Calculated properties

NH adsorbed on Si-terminated CoSi2(111) precovered with 16.1 Si per nm², 1.12 nm² cell by r²SCAN+rVV10//rev-vdW-DF2 (remark: the same calculation in rev-vdW-DF2 missed its lab check on clean surfaces) -> formation energy relative to NH3(g) and H2(g) 0.54 eV, change in adsorption energy relative to the clean surface (positive = weaker binding) 0.12 eV
MoBr2* on B-precovered Mo(110), 23.2 B nm⁻², surface cell area 1.12 nm² by RPBE//rev-vdW-DF2 (remark: the same calculation in rev-vdW-DF2 missed its lab check on clean surfaces) -> ΔEf (vs. Mo(s), HBr(g), H2(g)) -3.18 eV, change in adsorption energy relative to the clean surface (positive = weaker binding) -0.71 eV
interstitial H near the interface of amorphous HfO2 on amorphous InGaZnO4, 5.4 Å into the amorphous InGaZnO4 from interface 2, bonded to 1 O at charge +1, bonded to 1 O at charge -1, Fermi level at the VBM of amorphous InGaZnO4, against H2 molecules by HISS (remark: one site in one model; its depth differs with its charge; not checked against measurements) -> E_form(q = +1) -4.13 eV
CH3C(C)CHC(C)CH2* on O-precovered Ru(0001), 3.9 O nm⁻², surface cell area 1.02 nm² by optB88-vdW//rev-vdW-DF2 (remark: the same calculation in rev-vdW-DF2 missed its lab check on clean surfaces) -> formation energy relative to CH4(g) and H2(g) 6.44 eV, change in adsorption energy relative to the clean surface (positive = weaker binding) 0.88 eV
Cl_i in a-In-Ga-Zn-O (In:Ga:Zn = 2:3:1), at a site where it rests at charge -1 as a chloride ion, with Cl bonded to In at 2.62 Å, Ga at 2.66 Å, In at 2.69 Å, In at 2.72 Å, Fermi level at the conduction band minimum, against ½Cl2 by DD-PBE0 (remark: a learned potential made the glass; not checked against measurements; one site in one model) -> E_form, charge state -1 -1.43 eV
cyclo[C(CH3)CH2CH2CHCH] adsorbed on Sc/Si-terminated ScSi(010) (axes c < a < b) by RPBE//rev-vdW-DF2 (remark: the same calculation in rev-vdW-DF2 missed its lab check; the program warned about an electronic state) -> formation energy relative to CH4(g) and H2(g) 6.28 eV
H_i in a-In-Ga-Zn-O (In:Ga:Zn = 1:4:1), average for 3 sites where 1 In and 2 Ga surround the hydroxyl oxygen, Fermi energy at the conduction band edge, chemical potential set by ½H2 by DFT-HSE06 (remark: a learned potential made the glass; not checked against measurements) -> E_form, charge state +1 -0.05 eV
hfac adsorbed on Cu(111), hfac: hexafluoroacetylacetonate by r²SCAN+rVV10//rev-vdW-DF2 (remark: the same calculation in rev-vdW-DF2 missed its lab check) -> formation energy relative to H2O(g), CH4(g), HF(g) and H2(g) 9.71 eV
CN adsorbate on a Mo/Si-terminated (110) slab of tetragonal MoSi2 by optB88-vdW//rev-vdW-DF2 (remark: the same calculation in rev-vdW-DF2 missed its lab check) -> formation energy w.r.t. CH4(g) + NH3(g) + H2(g) 2.15 eV
B2 surface species on an Al3Ta(110) slab with aluminum termination by rev-vdW-DF2 (remark: this method missed its lab check) -> formation energy relative to BH3(g) and H2(g) -0.59 eV
O at an interstitial site in low-density amorphous InGaZnO4, ρ = 4.75 g cm⁻³, at a site where it rests at charge 0 as a peroxide ion, with O bonded to Ga at 1.89 Å, In at 2.15 Å, and O bonded to Zn at 2.05 Å, In at 2.22 Å, Fermi level at the conduction band minimum, against ½O2 by HISS (remark: a learned potential made the glass; not checked against measurements, and a related check on crystals missed; a single hole may be bound too weakly; one site in one model; includes a lasting rearrangement of the glass; a lower form of another sort isn't counted) -> E_form, charge state -1 0.09 eV
CH3C(CH3)NC adsorbate on the Ni/Si-terminated NiSi(111) slab with a pre-existing Si adlayer of 13.0 atoms nm⁻², surface cell area 1.16 nm² by r²SCAN+rVV10//rev-vdW-DF2 (remark: the same calculation in rev-vdW-DF2 missed its lab check on clean surfaces) -> formation energy w.r.t. CH4(g) + NH3(g) + H2(g) 4.92 eV, change in adsorption energy relative to the clean surface (positive = weaker binding) 0.92 eV